Computed values

compound; symmetry; system; functional; result
CaB2S3O13; P21/m, No. 11; electrons in the conduction band; HSE06 with spin–orbit coupling; "600 K Seebeck coefficient when doped to 1e+18 carriers per cubic centimeter -522 uV/K; 600 K Seebeck coefficient when doped to 1e+19 carriers per cubic centimeter -326 uV/K; 600 K Seebeck coefficient when doped to 1e+20 carriers per cubic centimeter -150 uV/K; 600 K Seebeck coefficient when doped to 1e+21 carriers per cubic centimeter -15 uV/K"
AgGeBO4; I-4, No. 82; electrons in the conduction band; r2SCAN with spin–orbit coupling; "maximum power factor per unit relaxation time (PF/τ) at 300 K 2.6 ×10¹⁰ W/(m K² s); maximum power factor per unit relaxation time (PF/τ) at 600 K 7.3 ×10¹⁰ W/(m K² s); maximum power factor per unit relaxation time (PF/τ) at 900 K 13 ×10¹⁰ W/(m K² s)"